Calculated properties

orthorhombic NbRhNi (No. 38), (1 0 0) surface, 17.3 Å film by DFT (PBEsol) => surface energy per unit area 2.63 J m-2